Formula  Space group  Functional  Spin splitting of the valence band [meV]  VB spin-splitting coefficient α [eV Å]  Spin splitting ΔCB [meV]  Spin-splitting parameter α of the conduction band [eV Å]
BaGa2Te2Se2  Cccm  r²SCAN + SOC  0.00  0.00  0.00  0.00